Simulation summary

1. clean MgO(100) surface, C atom (bonded to 3 H and N; one of 4 alike) of intact adsorbed Hf(NEtMe)4, 0.71 nm⁻² coverage: HSE06 ΔSCF on r2SCAN+rVV10 geometries (remark: its lab check passed, but had no case like this) C 1s core-level binding energy (CLBE, from the surface's pre-adsorption vacuum level, aligned to one measured peak) 289.90 eV
2. wet-etch step in which HF in water breaks the Ta-O bond of the Ta2O5 cluster model TaO(OH)2-OTaO(OH)2, 1 M etchant, 2 more waters treated explicitly, bond from the metal to the incoming group forms first: PBE0-D3(BJ)/SMD//B3LYP-D4 (remark: this method missed its lab check; the change with temperature is unreliable; the vibrations don't confirm a saddle; the metal has fewer neighbors than in many solids, so may react far more easily than its film; the metal may hold too few waters; ωB97M-V's barriers on metals are below measured ones; forms with a further bridge, which can be much lower, were left out) common logarithm of the transition-state theory (TST) rate per bond per second in 1 molar etchant at 80 °C 3.6
3. bare Mo(110), one impact of a neutral 75 eV Ar atom, incident along the normal, aimed at a point 0.1 Å from the middle of the widest gap between the top atoms, on a line that passes 1.56 Å from Mo at the top and 1.72 Å from Mo at the top, slab at 0 K, depths below the host's highest atom, negative above it: r2SCAN molecular dynamics (remark: one trajectory, not a mean) kinetic energy (KE) of the bombarding particle after 0.7 fs 75.03 eV, kinetic energy (KE) of the bombarding particle after 4.1 fs 74.98 eV, kinetic energy (KE) of the bombarding particle after 7.5 fs 74.61 eV, kinetic energy (KE) of the bombarding particle after 10.9 fs 73.41 eV, kinetic energy (KE) of the bombarding particle after 14.4 fs 69.44 eV, kinetic energy (KE) of the bombarding particle after 18.1 fs 58.49 eV
4. breaking of the Si-N bond in a cluster model of SiCN, SiF3-NHCH3, on reaction with OH⁻ in the aqueous phase, 1 M etchant plus 3 more explicit water molecules, associative channel, second alternative to the lowest channel identified: PBE0-D3(BJ)/SMD//B3LYP-D4 (remark: this method missed its lab check; ωB97M-V's Si-N barriers are far below those from measured etch rates) largest free energy barrier at 25 °C measured from the reactants or any preceding minimum 41.3 kJ mol⁻¹
5. β-ZrF4(100) with one added ZrF4 unit, ligand transfer F* + TiCl4 → Cl* + TiFCl3, which hands Cl to the added Zr atom (originally bonded to 6 F; already with 2 Cl in place of as many F), A = 1.54 nm² per surface cell: rev-vdW-DF2//r2SCAN+rVV10 (remark: r2SCAN+rVV10 missed its lab check on barriers; no saddle was found; other bonds change too) activation energy E_a, referenced to the adsorbed state 0.68 eV, overall barrier including desorption (largest rise from any state to a later one) 0.68 eV
6. aqueous HF cleaving the Si-O bond of Si(C(CH3)3)(OH)2-OSiH3 (low-k film or silane monolayer, cluster model), 3 additional explicit water molecules, 1 M etchant, associative mechanism: B3LYP-D4/C-PCM (remark: this method missed its lab check) free energy difference at 25 °C between the two points that fix the ωB97M-V barrier (upper minus lower) 87.4 kJ mol⁻¹
7. 4H-silicon carbide, As-Cl pair (AsSi–ClC), 4H, charge +1, S = 1/2, hexagonal C and Si sites, approx. Cs symmetry: HSE06 total arsenic spin population 0.00 electrons, total carbon spin population 0.26 electrons, total chlorine spin population 0.02 electrons, total silicon spin population 0.71 electrons
8. the gas-phase ligand exchange ScBr3 + SiCl(CH3)3 → ScBr2Cl + SiBr(CH3)3: transition-state theory with Eckart tunneling on ωB97M-V//ωB97X-D3(BJ) (remark: not checked against measurements; overstated, as the saddle lies below the reactants) base-10 logarithm of the limiting high-pressure rate constant k_∞ in cm³ molecule⁻¹ s⁻¹ at 100 °C -14.7, base-10 logarithm of the limiting high-pressure rate constant k_∞ in cm³ molecule⁻¹ s⁻¹ at 200 °C -14.8, base-10 logarithm of the limiting high-pressure rate constant k_∞ in cm³ molecule⁻¹ s⁻¹ at 300 °C -14.8, base-10 logarithm of the limiting high-pressure rate constant k_∞ in cm³ molecule⁻¹ s⁻¹ at 400 °C -14.9
9. monoclinic hafnium dioxide, Ta-Zr pair (TaHf–ZrHf), charge 0, spin 1/2, about C1 symmetry, nucleus: Hf with 7 O at 2.04 to 2.25 Å, 3.44 Å from the atom with the most spin: DD-PBE0 on HSE06 geometries (remark: hardly checked against measurements for such a metal; the isotropic part lacks core polarization) A_iso(¹⁷⁷Hf) 7.12 MHz, ¹⁷⁷Hf dipolar HFC A_dip (A∥ = A_iso + 2A_dip) 0.27 MHz
10. h-boron nitride, N-O pair (NB–ON), at the measured lattice, charge 0, Cs symmetry, atom: the defect's N, with 2 N as neighbours: r2SCAN maximum eigenvalue of the atom's 3×3 on-site Hessian block (all other atoms frozen) 33.1 eV/Å², on-site force constant along the intermediate principal axis (all other atoms fixed) 31.2 eV/Å², on-site force constant along the softest direction (all other atoms fixed) 10.3 eV/Å²
11. diamond-cubic Ge (Fd-3m), As on Ge's site next to S on Ge's site, at the measured lattice, charge +1, C3v symmetry, atom: the defect's S, with 3 Ge as neighbours: r2SCAN maximum eigenvalue of the atom's 3×3 on-site Hessian block (all other atoms frozen) 9.37 eV/Å², on-site force constant along the intermediate principal axis (all other atoms fixed) 9.37 eV/Å², on-site force constant along the softest direction (all other atoms fixed) 1.72 eV/Å²
12. gaseous Si(OMe)3(OCH2CF3), name: trimethoxy(2,2,2-trifluoroethoxy)silane: binary-encounter-Bethe (BEB) theory on Hartree-Fock orbitals with an ωB97M-V threshold (remark: this method missed its lab check) peak total electron-impact ionisation cross-section 22.0 Å²
13. gas-phase protolysis Ni(CH2CHCH2)Cp + CH3CH2OH → Ni(CH3CH2O)Cp + CH3CHCH2: ωB97X-D3(BJ) ΔS of reaction at 1 bar and 298 K 42.8 J/(mol K), ZPE contribution to the enthalpy of reaction -3.6 kJ mol⁻¹
14. LaF3(0001), reaction La(dmae)2* + F* → La vacancy + LaF(dmae)2(g) (dmae = 2-dimethylaminoethoxide) at a top La atom (originally bonded to 9 F), 1.33 nm² cell: r2SCAN+rVV10 (remark: not checked against measurements; a state may be metastable; crowded by its periodic images) desorption energy of the etching product 6.81 eV
15. amorphous Ga-Zn mixed oxide with a molar Ga-to-Zn ratio of 2:1, Ga atom (neighbours O at 1.90, 1.95, 1.95 and 2.01 Å; H at 1.59 Å; nearest metal Ga at 2.92 Å; 1.59 Å from the defect) at interstitial H (charge -1; as H on metal; nearest metals Ga at 1.6 Å, Zn at 2.5 Å, Zn at 3.0 Å, Zn at 3.1 Å and Zn at 3.2 Å): HSE06 on r2SCAN geometries (remark: such values missed their lab check; a learned potential made the glass; usually not the lowest form at this charge) C_Q (e²qQ/h) of ⁷¹Ga 16.9 MHz, quadrupolar asymmetry 0.52
16. HfZrO4 (Pc), W on Hf's site, polar orthorhombic phase, Hf and Zr in alternate (001) planes, charge +1, spin 1/2, about C1 symmetry: DD-PBE0 on HSE06 geometries total hafnium spin population 0.01 electrons, total oxygen spin population 0.21 electrons, total tungsten spin population 0.74 electrons, total zirconium spin population 0.03 electrons
17. (100) face of bare copper, ordered monolayer of the sulfonic acid C6H6O3S (R-SO3H → RSO3* + ½ H2, R = phenyl), areal density 4.51 nm⁻², 2-molecule supercell: BEEF-vdW on rev-vdW-DF2 geometries (remark: this kind of calculation missed its lab check; such changes were mostly too negative) ΔWF upon coating -1.80 eV
18. pristine ZrN(100), ordered monolayer of the phosphonic acid C12H27O3P (R-PO(OH)2 → RPO3H* + ½ H2, R = dodecyl), areal density 3.18 nm⁻², 1-molecule supercell: rev-vdW-DF2 (remark: this kind of calculation missed its lab check; such tilts were far too large) tilt angle of the tails relative to the surface normal 54 deg
19. amorphous Ga-Zn mixed oxide with a molar Ga-to-Zn ratio of 1:1, Zn atom (bonded to 4 O and 1 H; to 4 O without the defect; 1.79 Å from the defect) at interstitial H (charge -1; as H on metal; nearest metals Zn at 1.6 Å, Zn at 1.8 Å, Ga at 2.8 Å, Zn at 2.9 Å and Zn at 2.9 Å): r2SCAN (remark: such values missed their lab check; a learned potential made the glass; usually not the lowest form at this charge) C_Q (e²qQ/h) of ⁶⁷Zn 25.2 MHz, quadrupolar asymmetry 0.29
20. titanium mononitride (Fm-3m), ordered alloy formed by replacing 1 out of every 8 Ti atoms with Ta, neutral Ti7TaN8 cell of symmetry Fm-3m, in tension along [100], other stresses relaxed: PBEsol true axial stress σ_t under 1% tensile strain 5.73 GPa, true axial stress σ_t under 2.5% tensile strain 13.3 GPa, true axial stress σ_t under 5% tensile strain 23.3 GPa, true axial stress σ_t under 7.5% tensile strain 30.2 GPa, true axial stress σ_t under 10% tensile strain 34.0 GPa, true axial stress σ_t under 12.5% tensile strain 35.2 GPa
21. F-43m ZnTe host with arsenic incorporated at 1.56% of the tellurium lattice positions (2.8×10²⁰ cm⁻³), periodically arranged neutral impurities, cell dimensions from r2SCAN+rVV10 for the undoped crystal, no spin-orbit interaction: LAK on r2SCAN geometries (remark: not checked against measurements) number of mobile holes per impurity atom 1
22. Si2Cl6* → 2 SiCl3* on Br-precovered, Si-terminated TaSi2(10-12) (6.5 Br nm⁻²), lateral cell area: 1.53 nm²: rev-vdW-DF2 (remark: this method missed its lab check on clean surfaces' barriers; the surface itself rearranges; the layer rearranges into a higher form than its reference, and a lower one may exist; further bonds break past the saddle) transition-state energy relative to the adsorbed reactant 3.17 eV, energy of the activated complex relative to the reactant in the gas phase 2.72 eV, coverage-induced shift of the transition-state energy from its clean-surface value, both relative to the gas phase 2.63 eV
23. gas-phase dissociative electron attachment e⁻ + Y(OH)(OiPr)2 → Y(OH)(OiPr) + OiPr⁻: ωB97M-V//ωB97X-D3(BJ) (remark: not checked against measurements) thermochemical threshold at 0 K 3.14 eV
24. wet-chemical Si-H bond oxidation by aqueous H2O2 in a SiH(SiH3)2-H cluster representing silicon, 2 additional explicit water molecules, 1 M etchant, stepwise oxidation: LC-ωPBE-D3(BJ)/SMD//B3LYP-D4 (remark: this method missed its lab check; the change with temperature is unreliable) common logarithm of the transition-state theory (TST) rate per bond per second in 1 molar etchant at 80 °C -12.2
25. beta-gallia, C-Ti pair (CO–TiGa), charge 0, spin 1/2, on the Ga site with 6 O at a mean 2.00 Å and the O site with 3 Ga at a mean 1.87 Å, about Cs symmetry, nucleus: Ga with 4 O at 1.83 to 1.87 Å, 3.32 Å from the atom with the most spin, mean of 2 alike: HSE06 (remark: this charge is never the stable one; the isotropic part lacks core polarization) isotropic hyperfine parameter a(⁶⁹Ga) -7.62 MHz, ⁶⁹Ga anisotropic hyperfine parameter b (A∥ = a + 2b) 0.30 MHz
26. HCOOH coadsorbed with acac on Ir(111) (acac preadsorbed at 1.9 nm⁻²), 1.61 nm² cell, acac: acetylacetonate: rev-vdW-DF2 (remark: this method missed its lab check on clean surfaces) adsorption energy E_ads (negative = bound) -0.75 eV
27. clean (111) surface of aluminum, C atom (bonded to 3 H and N; one of 2 alike) of intact adsorbed SiH3(NMe2), 0.91 nm⁻² coverage: RPBE ΔSCF on r2SCAN+rVV10 geometries (remark: its lab check passed, but had no case like this; the hole is probably overscreened in this small cell) binding energy of the C 1s photoemission line (zero at the Fermi level, calibrated using one measured line) 286.44 eV
28. cubic Y2O3 (Ia-3), Al on Y's site next to interstitial O, charge -2, on the Y site with 6 O at 2.25 to 2.33 Å: r2SCAN net Bader charge of one oxygen atom located 3.6 Å from the centre of the defect -1.44 e, net Bader charge of one yttrium atom located 3.8 Å from the centre of the defect 2.19 e, net Bader charge of one yttrium atom located 3.9 Å from the centre of the defect 2.19 e, net Bader charge of one oxygen atom located 3.9 Å from the centre of the defect -1.44 e, net Bader charge of one oxygen atom located 4.3 Å from the centre of the defect -1.43 e, net Bader charge of one yttrium atom located 5.1 Å from the centre of the defect 2.20 e
29. amorphous In-Zn mixed oxide with a molar In-to-Zn ratio of 1:1, In atom (with a share of the trapped electrons; neighbours O at 2.16, 2.26, 2.27, 2.29 and 2.29 Å; nearest metal Zn at 3.13 Å; 1.96 Å from the defect) at an O vacancy (charge 0; the missing O was bonded to 3 In; nearest metals In at 2.0 Å, In at 2.3 Å, In at 2.6 Å, Zn at 3.2 Å and Zn at 3.3 Å): LAK ΔSCF on r2SCAN geometries (remark: not checked against measurements; a learned potential made the glass; it may ionize in a larger cell) In 3d BE shift vs. mean In BE of the defect-free film -0.60 eV
30. zinc-blende SiGe, Ni-for-Si substitution (NiSi), chemically ordered alloy, most stable configuration at every charge state: HSE06 (remark: the spin is unsure; not checked against measurements) lowest eigenvalue of the elastic dipole tensor in charge state -1, with the Fermi level at the VBM (positive for lattice expansion) -8.7 eV, elastic dipole tensor, middle principal component, q = -1, E_F at VBM, positive if the defect expands the lattice -2.0 eV, largest elastic dipole eigenvalue at charge -1, Fermi energy at the valence-band maximum (positive if the lattice expands) 4.6 eV
31. corundum (aluminium oxide), Si-Zn pair (SiAl–ZnAl), most stable geometry for each charge state: HSE06 (remark: the supercell may bias an open shell's anisotropy; not checked against measurements) ∂E^f/∂ε_biax, (001) plane, tensile ε > 0, q = +1, E_F = VBM 42 meV/%, minimum ∂E_form/∂ε over orientations, uniaxial tension along [100] with lateral relaxation, charge state +1, Fermi level at E_v -12 meV/%, maximum strain derivative of the defect formation energy over orientations, uniaxial tension along [100], charge state +1, Fermi level at the VBM 38 meV/%
32. wurtzite aluminum nitride, Ca-H pair (Ca_Al–H_i), overall spin moment 1 μB when the defect charge is -1, 0 μB when it is -2: r2SCAN (remark: one charge is never the lowest (negative U); the pair isn't bound at some charges; this method missed its lab check) (-1/-2) defect level above the top of the valence band 2.32 eV, (-1/-2) defect level below the bottom of the conduction band 2.58 eV